[r²SCAN] SiC (space group F-43m), N substituting for Si at the C core of a 30° Shockley partial, Burgers vector 1/6⟨112⟩, line along ⟨110⟩, glide plane (111), core structure: glide set, with its core atoms paired along the line, one defect per 12.3 Å of line (remark: not checked against measurements): +1/0 charge-state transition energy in the bulk crystal, away from the dislocation, referenced to the bulk valence band edge = 1.35 eV
[HSE06 on r2SCAN geometries] GaP (space group F-43m), C substituting for P at the Ga core of a 30° Shockley partial, Burgers vector 1/6⟨112⟩, line along ⟨110⟩, glide plane (111), core structure: glide set, with its core atoms paired along the line, one defect per 15.4 Å of line (remark: not checked against measurements; includes the potential of a charged line, which depends on the cell): charge transition level ε(+1/-1) at the dislocation core, relative to the bulk VBM = 1.12 eV
[r²SCAN] GaAs (space group F-43m), Ti substituting for Ga at the As core of a 30° Shockley partial, Burgers vector 1/6⟨112⟩, line along ⟨110⟩, glide plane (111), core structure: glide set, with its core atoms paired along the line, one defect per 16.0 Å of line (remark: not checked against measurements; includes the potential of a charged line, which depends on the cell): charge transition level ε(0/-1) at the dislocation core, relative to the bulk VBM = 0.13 eV